Mg2Hg2S2SeTe (Cm) by HSE06 hybrid DFT -> Hg4S2SeTe–Mg4S2SeTe mixing energy (Cm endmembers as reference) 12.79 meV per atom
Mg3HgS2SeTe (Cm) by HISS -> Hg4S2SeTe–Mg4S2SeTe mixing energy (Cm endmembers as reference) 29.49 meV per atom